Calculated properties

Within PBE, Sm2CrN3 [Immm] (remark: 4f moments left out) is found to have a maximum local moment m_max of 1.53 μB, a J_s of 0.00 T, an absolute DOS spin polarization at E_F of 0.0 % and an energy by which FM order is favored over the best competing order of -37 meV per magnetic atom.

K2Mn3I8 [R-3m] was studied in r2SCAN+U+rVV10 (remark: the magnetic order is undecided), where its maximum local moment m_max equals 4.64 μB, its J_s equals 0.35 T and its energy by which FM order is favored over the best competing order equals 0.0 meV per magnetic atom.

Within r2SCAN, Fe8N7 [P-42m] is found to have a maximum local moment m_max of 3.10 μB, a J_s of 0.00 T, an absolute DOS spin polarization at E_F of 0.0 % and an energy by which FM order is favored over the best competing order of -205 meV per magnetic atom.

triclinic Li₃V₂O₅ (lithium vanadium oxide) [P1̄] was studied in r2SCAN+U, where its maximum local moment m_max equals 1.44 μB, its J_s equals 0.00 T and its energy by which FM order is favored over the best competing order equals -21 meV per magnetic atom.

Within r2SCAN+rVV10, rhombohedral NiPdO₃ (nickel palladium oxide) [R3̄] is found to have a maximum local moment m_max of 1.54 μB, a J_s of 0.00 T and an energy by which FM order is favored over the best competing order of -15 meV per magnetic atom.

Cs3CrF5 [P4/mbm] was studied in r2SCAN+U, where its maximum local moment m_max equals 2.92 μB, its J_s equals 0.00 T and its energy by which FM order is favored over the best competing order equals -1 meV per magnetic atom.

hexagonal Sc₃Zr₃N₂S₄ [P6̄m2] was studied in r2SCAN (remark: the magnetic order is undecided), where its maximum local moment m_max equals 0.23 μB, its J_s equals 0.00 T and its absolute DOS spin polarization at E_F equals 0.0 %.

triclinic CuMn(CO₃)₂ [P1̄] was studied in r2SCAN+U, where its maximum local moment m_max equals 4.22 μB, its J_s equals 0.47 T and its energy by which FM order is favored over the best competing order equals -36 meV per magnetic atom.